Simulation summary

When IrNiTi₂ [#225] is calculated with DFT-r2SCAN, the interband part of Im ε(ω) at a photon energy of 0.5 eV is 86, the interband part of Im ε(ω) at a photon energy of 0.75 eV is 76, the interband part of Im ε(ω) at a photon energy of 1 eV is 42, the interband part of Im ε(ω) at a photon energy of 1.25 eV is 16, the interband part of Im ε(ω) at a photon energy of 1.5 eV is 12 and the interband part of Im ε(ω) at a photon energy of 2 eV is 11. When AgBSe₂ [#2] is calculated with r2SCAN+rVV10 shifted to the HSE06 gap, the n(589 nm) at 45° from the b axis is 2.41, the n(589 nm) at 37° from the a axis is 2.78 and the n(589 nm) at 46° from the b axis is 3.11. When MnAu12Zn3 [P-6m2] is calculated with DFT-r2SCAN, the Mn 3d PDOS at E_F (states/eV/Mn atom) is 0.24, the Au 5d PDOS at E_F (states/eV/Au atom) is 0.081 and the Zn 3d PDOS at E_F (states/eV/Zn atom) is 0.003. We ran DFT-r2SCAN on SrPd2Cu3 [P6/mmm] and found that its EFG V_zz (Sr) is 8.23 ×10²¹ V/m², its EFG asymmetry (Sr) is 0.00, its unsigned quadrupole coupling constant (QCC) of Sr is 60.7 MHz, its Sr NQR frequency ν_NQR (highest line) is 10.1 MHz, its EFG V_zz (Pd) is -6.04 ×10²¹ V/m² and its EFG asymmetry (Pd) is 0.00. We ran DFT-HSE06 on Na(BF4)2 [C2/m] and found that its calculated band-gap energy is 2.8 eV. We ran r2SCAN+U on huntite-type B₄ErFe₃O₁₂ [#155] and found that its mean Er Bader volume is 13.2 Å3, its mean Fe Bader volume is 7.6 Å3, its mean B Bader volume is 1.5 Å3 and its mean O Bader volume is 13.0 Å3. We ran DFT-r2SCAN on C₄CaMg₃O₁₂ [#155] and found that its density-of-states mass of conduction electrons is 2.5 m_0, its effective conduction band density of states (300 K) is 9.9e+19 cm⁻³, its splitting between the lowest and second-lowest conduction bands is 0.11 eV, its hole density-of-states effective mass is 29 m_0, its hole effective density of states (Nv) at 300 K is 3.9e+21 cm⁻³ and its E(VB) − E(VB−1) is 0.35 eV. We ran DFT-r2SCAN on AuCNSc₃ [#164] and found that its average net Bader charge per Sc atom is 1.71 e, its average net Bader charge per Au atom is -1.08 e, its average net Bader charge per C atom is -2.09 e and its average net Bader charge per N atom is -1.96 e. We ran DFT-r2SCAN on BaLa₂Rh₉ [#166] and found that its interband part of Im ε(ω) at a photon energy of 0.5 eV is 89, its interband part of Im ε(ω) at a photon energy of 0.75 eV is 62, its interband part of Im ε(ω) at a photon energy of 1 eV is 48, its interband part of Im ε(ω) at a photon energy of 1.25 eV is 46, its interband part of Im ε(ω) at a photon energy of 1.5 eV is 38 and its interband part of Im ε(ω) at a photon energy of 2 eV is 27. We ran DFT-r2SCAN on VCrMn2 [Fm-3m] and found that its C_abs/V of a small sphere in water (400–700 nm) is 12 μm²/μm³ and its C_abs/V of a small sphere in water (700–1350 nm) is 6.4 μm²/μm³. When Cl₅Mg₂Rb [#63] is calculated with r2SCAN + spin-orbit coupling, the hole-band spin splitting is 0.00 meV, the linear-in-k valence-band spin-splitting parameter is 0.00 eV Å, the spin-splitting energy ΔE (CB) is 0.00 meV and the spin-splitting parameter α of the conduction band is 0.00 eV Å. We ran r2SCAN shifted to the HSE06 gap on CuF₆Tl₃ [#166] and found that its RI (long-wavelength limit) is 2.33, its electronic contribution to the dielectric constant is 5.44, its refractive index at 589 nm is 3.66, its birefringence Δn at long wavelengths is 0.047, its refractive-index anisotropy at 589 nm is 2.573 and its threshold energy for direct absorption of 1 per micrometer is 1.75 eV. We ran r2SCAN+U on RbVF₄·2H₂O [#15] and found that its shear modulus μ is 10.7 GPa, its Young's modulus (Y) is 28.2 GPa, its Poisson's ratio ν is 0.31, its D_calc is 2.93 g/cm³, its incompressibility K is 23.2 GPa and its universal elastic anisotropy index is 0.75. When CK₂N₄O₅ [#14] is calculated with DFT-r2SCAN, the average volume per atom is 14 Å³ per atom. We ran DFT-r2SCAN on Ga₂InPt₃ [#11] and found that its mean Pt Bader volume is 21.1 Å3, its mean In Bader volume is 17.0 Å3 and its mean Ga Bader volume is 12.1 Å3. We ran DFT-r2SCAN on BiEuO₆Sr₂ [#148] and found that its hole eff. mass (ab plane) is 2.7 m_0 and its c-axis hole mass m_h,c is 3.5 m_0.